## InZn2P2 (I4/mmm)
DFT-LDA results
lowest optical phonon frequency at Γ (imaginary shown as negative): -32.36 cm-1

## C52H62Si2 (P-1)
MACE-MPA-0+D3(BJ) (machine-learned potential) results
lowest optical phonon frequency at Γ (imaginary shown as negative): 24.31 cm-1

## FePdNi (C2/m)
DFT (PBEsol) results
lowest optical phonon frequency at Γ (imaginary shown as negative): 145.7 cm-1

## CdPb4Te5 (C2/m)
MACE-MPA-0 (machine-learned potential) results
lowest optical phonon frequency at Γ (imaginary shown as negative): 31.59 cm-1

## LaCoPb (P4/nmm)
MACE-MPA-0 (machine-learned potential) results
lowest optical phonon frequency at Γ (imaginary shown as negative): 42.19 cm-1

## Ag2Na2Rb2SbP (Pm)
PET-MAD-S 1.6+D3(BJ) (machine-learned potential) results
lowest optical phonon frequency at Γ (imaginary shown as negative): 58.75 cm-1

## ZnCd3STe3 (R3m)
Stillinger-Weber (force field) results
lowest optical phonon frequency at Γ (imaginary shown as negative): 37.90 cm-1

## CuScF6 (R-3m)
SevenNet-0 (machine-learned potential) results
lowest optical phonon frequency at Γ (imaginary shown as negative): -213.4 cm-1

## GaSbO4 (gallium antimonate) (C2/m)
PET-OMat-S (machine-learned potential) results
lowest optical phonon frequency at Γ (imaginary shown as negative): 102.2 cm-1

## Al7P4As3 (R3m)
MACE-MPA-0 (machine-learned potential) results
lowest optical phonon frequency at Γ (imaginary shown as negative): 47.64 cm-1

## ZnNi2Mo (P4/mmm)
PET-OMat-S (machine-learned potential) results
lowest optical phonon frequency at Γ (imaginary shown as negative): 138.7 cm-1

## Ta2MoSi5C8 (R3m)
PET-OMAD-S (machine-learned potential) results
lowest optical phonon frequency at Γ (imaginary shown as negative): 37.55 cm-1

## Mg4Cd2Se3Te3 (P3m1)
r2SCAN meta-GGA results
lowest optical phonon frequency at Γ (imaginary shown as negative): 21.09 cm-1

## ZrSi5N8 (I-4)
PET-OMAD-S (machine-learned potential) results
lowest optical phonon frequency at Γ (imaginary shown as negative): 71.28 cm-1

## BiLi2RbCl6 (R-3)
SevenNet-l3i5 (machine-learned potential) results
lowest optical phonon frequency at Γ (imaginary shown as negative): 44.78 cm-1

## RbCd4P2Bi (R-3m)
PET-OMat-S (machine-learned potential) results
lowest optical phonon frequency at Γ (imaginary shown as negative): 27.55 cm-1